Computed values

Within DFT (PBEsol), Ba₂Cl₃Hf₂P₃ (P6̄m2) (-4.5% biaxial (0001) strain at constant perpendicular cell length) is found to have a near-Fermi-level density of states (DOS, window half-width ≈ 0.2 eV) of 0.225 states/eV per atom and a mean in-plane normal stress in the tension-positive convention of -4.897 GPa.